Computed values

1. initially bare Ru(0001), after adsorbing 7.9 S per nm², reaction 1/2 S2(g) → S(surface), 0.76 nm² cell: r2SCAN+rVV10 (remark: this method missed its lab check) average reaction energy from zero to this coverage -3.17 eV, ΔE_r averaged over the coverage interval starting at 5.3 nm⁻² and ending at this coverage -2.53 eV
2. initially bare m-ZrO2(-111) after substitution of 0.8 O/nm² by 2 F per O removed, reaction O(surface) + 2 HF(g) → 2 F(surface) + H2O(g), 1.33 nm² cell: r2SCAN+rVV10 (remark: not checked against measurements) average reaction energy from zero to this coverage -2.67 eV